Simulation summary

lanthanum titanium ruthenium oxide (La2TiRuO6) in P2_1/c, monoclinic, (112) facet by DFT (r2SCAN) => surface energy 1.37 J/m2
potassium magnesium sulfide (K2MgS2) in Ibam, orthorhombic by r2SCAN+rVV10 => shear modulus 11.9 GPa, Young's modulus 31.4 GPa
CrTiMoO8 in P21/m by r2SCAN+rVV10 => energy of formation -2.28 eV/atom
TiGeO4 in I-4m2 by r2SCAN+rVV10 => shear modulus 76 GPa, Young's modulus 203 GPa
Ga4Si7P12Te4 in P-43n, cubic by r2SCAN+rVV10 => volume 18.9 Å³/atom
iron cobalt tin germanide (Fe6Co3Sn7Ge2) in P6/mmm, hexagonal by DFT (PBEsol) => bulk modulus 136 GPa
potassium sodium tin oxide (KNaSn2O3) in P2_13, cubic by r2SCAN+rVV10 => net moment 0.00 μB/atom
Mg2OSe in Pmmn, (001) surface by DFT (r2SCAN) => ionization energy 5.46 eV
intermetallic La11Rh4In9 in Cmmm, orthorhombic, (110) facet by DFT (r2SCAN) => work function 2.84 eV
Cs12HfSiTe2F16 in Cmmm by G₀W₀@r2SCAN => calculated band gap by G0W0 4.83 eV
BaVP2O8 in C2/m, monoclinic, element: Li by the filling of voids (a learned potential's choice of filling) => Li atoms taken up per formula unit 1
AgMg2GaS4 in I-42m, (102) surface by DFT (r2SCAN) => surface energy 0.60 J/m2
tantalum tungsten carbide (Ta2WC3) in P6_3mc, hexagonal, (10-12) facet by DFT (PBEsol) => surface energy 3.11 J/m2
Gd2Si2O7 in P-1, triclinic, (010) facet by DFT (r2SCAN) => surface energy 0.93 J/m2
Li4CuB4 in P-3m1 by r2SCAN+rVV10 => bulk modulus 48 GPa
MgSr2SbO5F in Pc, monoclinic, (011) facet by DFT (r2SCAN) => surface energy 1.15 J/m2
SrMgZn2(NH2)3F5 in P1 by DFT (r2SCAN) => energy of formation -1.64 eV/atom
zinc beryllium platinum telluride (Zn23Be8PtTe32) in P-42m, tetragonal by HSEsol => calculated band gap 0.80 eV
zirconium tungsten carbide (ZrWC2) in P6_3/mmc, hexagonal by DFT (r2SCAN) => energy of formation -0.56 eV/atom
cesium platinum germanide (Cs2Pt3Ge4) in I4/mmm, tetragonal by r2SCAN+rVV10 => energy of formation -0.34 eV/atom
Zn16In2O19 in Immm by hybrid DFT (HSE06) => calculated least direct gap 2.31 eV
Ra2Ba2O7 in P2/m, monoclinic by r2SCAN+rVV10 => volume 18.1 Å³/atom
intermetallic ZrZn4 in Fm-3m, cubic by revTPSS => energy of formation -0.28 eV/atom
intermetallic Nb7Ir22Zn7 in C2/m, monoclinic by DFT (r2SCAN) => energy above competing phases 38 meV/atom, cohesive energy 6.44 eV/atom, states at Fermi level 0.30 per eV per atom
CaPb2MgTe2O12 in P-3 by r2SCAN+rVV10 => density 6.65 g/cm³, energy above competing phases 27 meV/atom, cohesive energy 4.35 eV/atom
M'-TaHoO4 by DFT (r2SCAN) => hole self-trapping energy 0.50 eV, depth of the self-trapped hole's level 1.87 eV
intermetallic Mg8Rh3IrCu12 in R-3m, rhombohedral, (02-21) facet by DFT (r2SCAN) (remark: on (02−21), C next to Mg and Rh, H to Rh) => barrier to splitting gaseous CH4 in r2SCAN 1.01 eV, barrier to splitting adsorbed CH4 in r2SCAN 1.10 eV, transition-state energy for splitting CH4 in r2SCAN 1.01 eV
hafnium mercury hydride (Hf7Hg2H) in I4/mmm, tetragonal by DFT (r2SCAN) => energy of formation -0.06 eV/atom
Cu5CdSi8O24H4 in P1, triclinic by r2SCAN+U+rVV10 => shear modulus 28 GPa, Young's modulus 73 GPa
CuGe2N3 in Cmc2_1, orthorhombic by the study of doping limits (r2SCAN, against HSE06's band edges) => n-type doping limit below the conduction-band bottom 1.18 eV
intermetallic Ni6IrZn3Ga2 in P-3m1, trigonal by DFT (r2SCAN) => calculated band gap 0.00 eV
Y2O(SeO3)2 in I4/m by hybrid DFT (HSE06) => calculated band gap 5.28 eV